Calculated properties

Q: What does transition-state theory on r2SCAN+rVV10 give for the etch step (*Si)(*SiF)2SiF + H2O(g) → (*Si)(*SiF)SiF(OH) + *SiHF (H2O breaking the Si-Si chain bond) on Si(110) with a monolayer of F (one on each outermost Si atom) (simulation box with 1.25 nm² in-plane area) (remark: this method missed its lab check on barriers)?
A: The decadic logarithm of the barrier-crossing frequency per vacant site in s⁻¹ from the gas at 1 Torr and 25 °C is -37.6, the decadic logarithm of the barrier-crossing frequency per vacant site in s⁻¹ from the gas at 1 Torr and 250 °C is -20.4, the decadic logarithm of the barrier-crossing frequency per vacant site in s⁻¹ from the gas at 1 Torr and 600 °C is -11.0, the log10 of the rate constant in s⁻¹ for reaction from the adsorbed state at 25 °C is -34.2, the log10 of the rate constant in s⁻¹ for reaction from the adsorbed state at 250 °C is -14.4 and the log10 of the rate constant in s⁻¹ for reaction from the adsorbed state at 600 °C is -3.9.

Q: What does transition-state theory on HSE06-D3(BJ)//r2SCAN+rVV10 give for the reaction O-SiMe2(NMe2)* + H2O → O-SiMe(NMe2)(OH)* + CH4 (co-reactant's ligand exchange; following O-H* + SiMe2(NMe2)2 → O-SiMe2(NMe2)* + HNMe2; the grafted Si is bonded to one O of the surface) on α-cristobalite SiO₂(101) surface with a single-silanol density of 4.9 nm⁻² (slab model with a 1.63 nm² lateral cell) (remark: r2SCAN+rVV10 missed its lab check on barriers; a higher saddle may lie on the way)?
A: The log10 of the number of barrier crossings per second per free site from the gas at 1 Torr, 100 °C is -21.1, the log10 of the number of barrier crossings per second per free site from the gas at 1 Torr, 200 °C is -16.3, the log10 of the number of barrier crossings per second per free site from the gas at 1 Torr, 300 °C is -13.1, the log10 of the number of barrier crossings per second per free site from the gas at 1 Torr, 400 °C is -10.8, the log10 of the rate constant in s⁻¹ from the adsorbed state at 100 °C is -19.4 and the log10 of the rate constant in s⁻¹ from the adsorbed state at 200 °C is -12.6.